Calculated properties

Crystal; Symmetry; Functional; Isotropic shear modulus μ (Hill approximation) [GPa]; Young's modulus (Voigt–Reuss–Hill average) [GPa]; Elastic tensor component C11 [GPa]; Elastic tensor component C12 [GPa]; Elastic tensor component C13 [GPa]; Elastic tensor component C33 [GPa]
intermetallic HfZrGa6; I4mm; PET-OMat-S (machine-learned potential); 51.32; 129.9; 158.7; 57.49; 60.15; 160.4